Computed values

Within r²SCAN+rVV10, CrTiN2 [R-3m] is found to have a volume per atom of 9 Å^3/atom. Within r²SCAN+rVV10, K3TeCl [Pnma] is found to have a volume per atom of 38 Å^3/atom. Within r²SCAN+rVV10, FeRhSb6 [No. 12] is found to have a volume per atom of 24 Å^3/atom. Within r2SCAN, NaAlP2S6 [No. 43] is found to have a volume per atom of 23 Å^3/atom.